Calculated properties

harmonic transition-state theory on rev-vdW-DF2 run on MoSi₂(110) surface step MoOI₄(a) → MoOI₃(a) + I(a) (tetragonal phase, Mo/Si-terminated) (remark: this method missed its lab check on barriers) finished: lg(k_fwd/s⁻¹) at 200 °C = 10.7, lg(k_fwd/s⁻¹) at 300 °C = 11.0, lg(k_fwd/s⁻¹) at 400 °C = 11.3, log10 of the reverse rate constant in s⁻¹ at 300 °C, per site at unit coverages = 5.8, log10 of the reactive uptake coefficient per gas-surface collision at T = 300 °C = 0.0
r²SCAN+rVV10 on rescaled rev-vdW-DF2 geometries run on subsurface H migration toward the (100) surface of Mo, H_sub → H_ads between lowest-energy sites, starting depth ≤ 2.15 Å, weakest-bound of 12 adatoms per cell (15.1 nm⁻²), the rest coadsorbed (remark: not checked against measurements) finished: E_a (overall, without ZPE) = 0.17 eV
r2SCAN run on AlAs (aluminium arsenide) [F4̄3m], pure shear stress on the (110) plane in the [001] direction finished: strain normal to the shear plane at 1.4% shear strain = 0.0 %, strain normal to the shear plane at 3.5% shear strain = 0.0 %, strain normal to the shear plane at 7% shear strain = 0.1 %, strain normal to the shear plane at 10.5% shear strain = 0.1 %, strain normal to the shear plane at 14% shear strain = 0.3 %, strain normal to the shear plane at 17.5% shear strain = 0.6 %
HSE06 run on monoclinic zirconium(IV) oxide [P2₁/c], N-Sc pair (N_O–Sc_Zr), charge +1, spin 1/2, on the O site with 3 Zr at a mean 2.09 Å, about C1 symmetry, nucleus: Zr with 6 O at 2.06 to 2.27 Å and 1 N at 2.25 Å, 2.25 Å from the atom with the most spin (remark: the isotropic part lacks core polarization) finished: ⁹¹Zr dipolar hyperfine term T (A∥ = a_iso + 2T) = 0.81 MHz